{"compound": "clean Ta(110) surface", "system": "Si atom (in C6H18N3Si; bonded to 3 N, and to Ta of the surface) of reacted SiH(NMe2)3 (split into C6H18N3Si (on Ta) and H (on Ta)), adsorbate coverage of 0.81 per nm²", "method": "r²SCAN ΔSCF on r²SCAN+rVV10 geometries", "remark": "not checked against measurements; other products may be lower", "core-level Si 2p3/2 binding-energy shift (relative to Si bonded to H and 3 N in gaseous SiH(NMe2)3, after adding the adsorbate-free surface's work function) [eV]": -0.61, "initial-state part of the Si 2p3/2 shift (relative to Si bonded to H and 3 N in gaseous SiH(NMe2)3, after adding the adsorbate-free surface's work function) [eV]": 2.14, "final-state (screening) part of the Si 2p3/2 shift (relative to Si bonded to H and 3 N in gaseous SiH(NMe2)3, after adding the adsorbate-free surface's work function) [eV]": -2.75}
{"compound": "bare GaN(10-10) surface", "system": "Si atom (in C2H7Si; bonded to H and 2 C, and to N of the surface) of reacted SiHMe3 (split into C2H7Si (on N) and CH3 (on Ga)), adsorbate coverage of 1.01 per nm²", "method": "HSE06 ΔSCF on r²SCAN+rVV10 geometries", "remark": "not checked against measurements; other products may be lower", "core-level Si 2p3/2 binding-energy shift (relative to Si bonded to H and 3 C in gaseous SiHMe3) [eV]": 0.12}
{"compound": "silanol-terminated SiO2 (α-cristobalite, (101) face) with 4.9 single ≡Si–OH sites per nm²", "system": "Si atom (in a molecule with no bond to the surface; bonded to 2 H and 2 N) of intact adsorbed SiH2(NMe2)2, adsorbate coverage of 0.61 per nm²", "method": "r²SCAN ΔSCF on r²SCAN+rVV10 geometries", "remark": "not checked against measurements", "core-level Si 2p3/2 binding-energy shift (relative to Si bonded to 2 H and 2 N in gaseous SiH2(NMe2)2) [eV]": 0.49, "initial-state part of the Si 2p3/2 shift (relative to Si bonded to 2 H and 2 N in gaseous SiH2(NMe2)2) [eV]": 1.22, "final-state (screening) part of the Si 2p3/2 shift (relative to Si bonded to 2 H and 2 N in gaseous SiH2(NMe2)2) [eV]": -0.73}
{"compound": "fluorinated (-111) facet of m-HfO2 (θ_F = 18.3 nm⁻²)", "system": "Si atom (bonded to 3 H and Si; 2.2 Å above the adsorbate-free surface's top heavy atom) of intact adsorbed Si2H6, adsorbate coverage of 0.76 per nm²", "method": "r²SCAN ΔSCF on r²SCAN+rVV10 geometries", "remark": "not checked against measurements; the surface is metastable, as it has a lower form", "Si 2p3/2 core-level shift with respect to Si bound to 3 H and another Si in gaseous Si2H6 [eV]": -0.24, "Si 2p3/2 chemical shift in the initial-state approximation, referenced to silicon bonded to 3 H and one Si in the free Si2H6 molecule [eV]": 0.71, "Si 2p3/2 BE shift due to final-state effects (ref. Si bound to 3 H and Si in Si2H6 vapour) [eV]": -0.95}
{"compound": "Ru(0001)-(2×2) with 0.25 ML of O in hcp sites", "system": "Si atom (bonded to 4 Br, and to O of the surface) of intact adsorbed SiBr4, adsorbate coverage of 0.99 per nm²", "method": "r²SCAN ΔSCF on r²SCAN+rVV10 geometries", "remark": "not checked against measurements; at best metastable, as a reacted form is lower", "XPS chemical shift of Si 2p3/2 vs. Si bonded to 4 Br in SiBr4(g) (adsorbate-free surface work function added) [eV]": -2.27, "silicon 2p3/2 chemical shift (initial-state part, relative to silicon bonded to 4 Br in SiBr4 vapour, after adding the work function of the surface without adsorbates) [eV]": 0.70, "final-state (FS) term of the Si 2p3/2 CLS (ref. Si bound to 4 Br in SiBr4 gas, adsorbate-free surface WF added) [eV]": -2.97}
{"compound": "clean Co(0001) surface", "system": "Si atom (in Cl3Si; bonded to 3 Cl, and to 3 Co of the surface) of the adsorbed product of the step SiCl4 → SiCl3* + Cl*, adsorbate coverage of 1.19 per nm²", "method": "r²SCAN ΔSCF on r²SCAN+rVV10 geometries", "remark": "not checked against measurements; the product may have lower forms", "XPS chemical shift of Si 2p3/2 vs. Si bonded to 4 Cl in SiCl4(g) (adsorbate-free surface work function added) [eV]": -3.85, "silicon 2p3/2 chemical shift (initial-state part, relative to silicon bonded to 4 Cl in SiCl4 vapour, after adding the work function of the surface without adsorbates) [eV]": -0.96, "final-state (FS) term of the Si 2p3/2 CLS (ref. Si bound to 4 Cl in SiCl4 gas, adsorbate-free surface WF added) [eV]": -2.89}